Crystal	Symmetry	Theory	Absolute value of the spin polarization at EF [%]
Cd2Ti	C2/m	r2SCAN+rVV10	0.00